| Formula | System | Theory | Remark | Result |
|---|---|---|---|---|
| OSG network (SiCOH) of composition Si₂₇C₁₈O₄₅H₅₄ with 1.5 silicon atoms per CH3 group | reaction Si-CH3 + CH3OH → Si-OCH3 + CH4 of one molecule with one Si-CH3 bond, mean over 3 typical bonds | rev-vdW-DF2 on r2SCAN+rVV10 geometries | barely checked against measurements; the glass is a bond-switching model; probably about 0.2 eV too low, to judge by coupled cluster on molecules | TS energy (relative to the isolated molecule and bare glass) 1.76 eV; reaction barrier measured from the molecule's most stable state beside the bond 1.97 eV |
| amorphous Si3N4 with 4.3 NH2 and 4.3 NH per nm² | reaction N-H* + Hf(NEtMe)4 → N-Hf(NEtMe)3* + HNEtMe (Hf(NEtMe)4 = tetrakis(ethylmethylamido)hafnium) at a full inhibitor layer of acetylacetone (enol) (bound by Hacac + NH2* → C5H7O2* + NH3; 3.4 per nm²), less one molecule per cell,, 1.16 nm² cell | ωB97M-V//r2SCAN+rVV10 | not checked against measurements; from a constrained structure, not a true saddle; its edge-sharing tetrahedra may be unusually reactive; one patch of a glass that a learned potential made; the slab has a lower form | E_TS relative to the separated reactants 1.21 eV; transition-state destabilization by the inhibitor (positive if raised), inhibited minus uninhibited surface at their respective best sites 2.02 eV |
| bare Ru(0001) | reaction Ru(EtCp)2 → C14H17Ru* + H* (by C-H scission; Ru(EtCp)2 = bis(ethylcyclopentadienyl)ruthenium) at a full inhibitor layer of 1,2-ethanedithiol (bound by ethanedithiol → C2H5S2* + ½ H2; 3.2 per nm²), 1.57 nm² cell | r2SCAN+rVV10 | not checked against measurements; the inhibitors move aside, over an unknown barrier | E_TS relative to the separated reactants 0.48 eV; activation energy E_a referenced to the adsorbed state 1.27 eV; transition-state destabilization by the inhibitor (positive if raised), inhibited minus uninhibited surface at their respective best sites 2.77 eV |
| amorphous SiO₂ surface with an OH density of 4.1 nm⁻² | reaction O-[C3H9Si]* + HfCp(NMe2)3 → O-Hf(C5H5)(NMe2)2* + [C3H9Si]NMe2 (HfCp(NMe2)3 = (cyclopentadienyl)tris(dimethylamido)hafnium) at a full inhibitor layer of (dimethylamino)trimethylsilane (bound by SiMe3(NMe2) + H* → SiC3H9* + C2H7N; 2.8 per nm²), 1.45 nm² cell | ωB97M-V//r2SCAN+rVV10 | not checked against measurements; an unconfirmed saddle; one patch of a glass that a learned potential made; the slab has a lower form | E_TS relative to the separated reactants 1.73 eV; activation energy E_a referenced to the adsorbed state 2.49 eV |
| TiSi₂O₆ in non-crystalline form | reaction Ti-O + H2O → Ti-OH + H-O of one molecule with one Ti-O bond, at one 1.79 Å bond picked as typical, with the attacked Ti bonded to 4 O, and the leaving O to 1 Si and 1 Ti at an angle of 165° to the bond | rev-vdW-DF2 on r2SCAN+rVV10 geometries | barely checked against measurements; a learned potential made the glass; other bonds change too; probably about 0.2 eV too low, to judge by coupled cluster on molecules; the search is unsure in glasses with a metal; the attacked bond doesn't fully break; counted from a lower form of the glass | TS energy (relative to the isolated molecule and bare glass) 0.52 eV |
| a-SiCN:H with 39 at.% H (modeled as Si₃₆N₂₂C₂₈H₅₄) | reaction Si-H + H2S → Si-SH + H2 of one molecule with one Si-H bond, at one 1.49 Å bond picked as typical, with the attacked Si bonded to H at 1.49, N at 1.73, N at 1.78 and C at 1.95 Å, and the leaving H to 1 Si | r2SCAN+rVV10 | barely checked against measurements; the glass is a bond-switching model; probably about 0.2 eV too low, to judge by coupled cluster on molecules | TS energy (relative to the isolated molecule and bare glass) 1.79 eV; reaction barrier measured from the molecule's most stable state beside the bond 2.25 eV |
| OH-covered Cu₂O(100) (5.6 bridging OH per nm²), a model for native Cu oxide | reaction Hf(NMe2)4 → Hf(NMe2)3* + NMe2* (Hf(NMe2)4 = tetrakis(dimethylamido)hafnium) at a full inhibitor layer of ethanol (bound by EtOH + OH* → C2H5O* + H2O; 5.6 per nm²), 1.43 nm² cell | HSE06-D3(BJ)//r2SCAN+rVV10 | not checked against measurements; a surface atom is drawn up, over an unknown barrier; from a constrained structure, not a true saddle | E_TS relative to the separated reactants 4.06 eV; activation energy E_a referenced to the adsorbed state 4.70 eV |
| amorphous TiO2 with 4.1 OH per nm² | reaction [C5H5N]H* + Hf(NMe2)4 → [C5H5N]Hf(NMe2)3* + HNMe2 (Hf(NMe2)4 = tetrakis(dimethylamido)hafnium) at a full inhibitor layer of pyridine (bound by pyridine + H* → C5H6N*; 1.4 per nm²), less one molecule per cell,, 1.46 nm² cell | r2SCAN+rVV10 | not checked against measurements; a higher saddle may lie on the way; from a constrained structure, not a true saddle; one patch of a glass that a learned potential made | E_TS relative to the separated reactants -1.00 eV; activation energy E_a referenced to the adsorbed state 1.31 eV |